First-principles data

Task: estimate the r²SCAN+rVV10 result for La/Ta co-doped orthorhombic Pbcn HfO2 with 12.5% La and 12.5% Ta on the cation sites (cell and ions relaxed to zero stress, single Hf24La4Ta4O64 SQS cell) (remark: not checked against measurements; the polar phase is strongly distorted).
Answer: total energy relative to the ferroelectric orthorhombic phase (Pca21) 2.7 meV per formula unit

Task: estimate the r²SCAN ΔSCF on r²SCAN+rVV10 geometries result for a C atom (bonded to 2 H, O and C) of intact adsorbed SiMe3(OEt) on amorphous Al2O3 with 7.2 OH per nm² (coverage 0.90 per nm²) (remark: not checked against measurements; one small patch, and a learned potential made the glass; the surface is metastable, as it has a lower form).
Answer: core-level C 1s binding-energy shift (relative to C bonded to 2 H, O and C in gaseous SiMe3(OEt)) 0.30 eV, initial-state part of the C 1s shift (relative to C bonded to 2 H, O and C in gaseous SiMe3(OEt)) 1.26 eV and final-state (screening) part of the C 1s shift (relative to C bonded to 2 H, O and C in gaseous SiMe3(OEt)) -0.96 eV

Q: What does optB88-vdW//rev-vdW-DF2 give for the reaction Al(CH3)3* → Al(CH3)2* + CH3* on Al-terminated RuAl(100) precovered with 22.3 Ru per nm² (1.07 nm² cell) (remark: the same calculation in rev-vdW-DF2 missed its lab check on clean surfaces' barriers; the program warned about an electronic state; the layer is metastable; no saddle was found on the path)?
A: The maximum energy along the proposed reaction path, relative to the gas-phase reactant is -3.34 eV and the gas-referenced peak energy of the proposed pathway relative to that on the bare surface is -2.78 eV.

Task: estimate the PBEsol on r²SCAN+rVV10 geometries result for a short-circuited W(110)/Hf0.5Zr0.5O2(001)/W(110) capacitor with a polar Pca2_1 film (8 cation layers, chemically ordered alloy, body-centered cubic W strained into lattice match with the film, sharp-interface monodomain model, P relative to Fm-3m fluorite, top-interface H excess of 1/2 per terminating cation, polarized from bottom to top) (remark: not checked against measurements; includes any change in the interface's reconstruction).
Answer: energy change from the stoichiometric interface (relative to H2 at 0 K, uncorrected) -0.68 eV per H added

Task: estimate the RPBE//rev-vdW-DF2 result for the reaction NHNH* → NHN* + H* on Mo(110).
Answer: reaction barrier measured from the adsorbed reactant 1.18 eV and transition-state energy relative to the gas-phase reactant -1.58 eV

Q: What does PBEsol give for interfacial Mg in the Rh(111)/Ti-TiN(111) coincidence interface (Ti-terminated TiN) (area per solute 1.00 nm², supercell with 16:13 surface cells, rotation angle 13.9°, in-plane strains in TiN of -0.4% and -0.4%) (remark: the same calculation in r2SCAN missed its lab check; an idealized interface, with no sites tried inside the TiN; the conductor would break within itself first)?
A: The effect of solute on work of separation, per solute atom, Rice-Wang (positive = cohesion-enhancing, negative = embrittling), TiN-side fracture surface carrying the solute is 0.43 eV.

Q: What does DD-PBE0 give for F on O's site in amorphous InGaZnO4 (at an O site originally bonded to Ga at 1.85 Å, Zn at 2.05 Å, In at 2.16 Å, In at 2.55 Å, Fermi level at the conduction band minimum, against ½F2 and ½O2) (remark: a learned potential made the glass; not checked against measurements; one site in one model)?
A: The formation energy in charge state +1 is -0.47 eV and the formation energy in charge state -1 is 0.16 eV.

Q: What does harmonic transition-state theory on RPBE//rev-vdW-DF2 give for CH3CH2CH2(ads) → CH3CH2CH(ads) + H(ads) on the Rh(111) surface?
A: The log10(kf/s⁻¹) at 200 °C is 11.2, the log10(kf/s⁻¹) at 300 °C is 11.5, the log10(kf/s⁻¹) at 400 °C is 11.8 and the log10(k_rev/s⁻¹) at 300 °C, per site at unit coverages is 6.6.

Q: What does transition-state theory with Eckart tunneling on PBE0-D3(BJ)//ωB97X-D3(BJ) give for the reaction of MoOCl4 with H2O2 to form MoO(OOH)Cl3 and HCl in the gas phase (remark: the same calculation in ωB97M-V missed its lab check on rates)?
A: The log10 k_HPL at 100 °C (k in cm³/molecule/s) is -17.3, the log10 k_HPL at 200 °C (k in cm³/molecule/s) is -16.7, the log10 k_HPL at 300 °C (k in cm³/molecule/s) is -16.2 and the log10 k_HPL at 400 °C (k in cm³/molecule/s) is -15.8.

Q: What does r²SCAN give for an O atom (bonded to 4 Zn; 2.98 Å from the defect) at an O vacancy holding one H (charge -1; as H on metal; the missing O was bonded to 4 Zn; nearest metals Zn at 1.8 Å, Zn at 1.9 Å, Zn at 2.1 Å, Zn at 2.7 Å and Zn at 3.1 Å) in amorphous In-Zn oxide (In:Zn = 1:5) (remark: such values missed their lab check; a learned potential made the glass; it may ionize in a larger cell; metals trap two of the electrons, and in HSE06 such forms are almost never as stable as charge +1)?
A: The ¹⁷O quadrupolar coupling constant C_Q is -2.11 MHz and the asymmetry ηQ of the quadrupole coupling tensor is 0.48.

Q: What does transition-state theory on optB88-vdW//r²SCAN+rVV10 give for HfCl4 adsorbed on a full inhibitor layer of hexafluoroacetylacetone (enol) (bound by Hhfac → C5HO2F6* + ½ H2; 2.5 per nm²) on bare (0001) face of ruthenium (supercell area of 1.57 nm²) (remark: not checked against measurements; with estimated vibrations)?
A: The log10 of the molecular desorption rate constant in s⁻¹ at 150 °C is 12.0 and the log10 of the molecular desorption rate constant in s⁻¹ at 250 °C is 12.9.

Q: What does transition-state theory on r²SCAN+rVV10 give for RuO4 adsorbed on a full inhibitor layer of trimethoxy(phenyl)silane (bound by SiPh(OMe)3 + H* → SiC8H11O2* + CH4O; 2.1 per nm²) on amorphous SiO2 with 4.1 OH per nm² (1.45 nm² cell, gas at 10 Pa) (remark: not checked against measurements; one patch of a glass that a learned potential made; the slab has a lower form; with estimated vibrations)?
A: The lg θeq for molecular adsorption at 250 °C, with no reactions considered is -7.1.